Simulation summary

## P63/mmc WSe2(0001) on R-3 MgPSe3(0001)
r²SCAN+rVV10 with HSE06 band edges results
valence band lineup (WSe2 measured from MgPSe3): 1.66 eV
conduction band lineup (WSe2 measured from MgPSe3): 0.0701 eV

## monoclinic HfZrO4(001) [ferroelectric hafnia (100)]/Ar(100)
r²SCAN+rVV10 results
separation work: 0.199 J m-2
shortest interatomic distance across the interface: 3.48 Å
potential step due to the interface dipole: 0.460 eV

## PdTe2(0001)/CaMg2N2(10-11), lattice match 4
r²SCAN+rVV10 results
shortest interatomic distance across the interface: 2.25 Å
potential step due to the interface dipole: 1.75 eV

## P6/mmm YGa2(11-20) on P21/c Bi2O3(10-1)
r²SCAN+rVV10 results
remark: this method failed a lab check: work of separation
separation work: 1.31 J m-2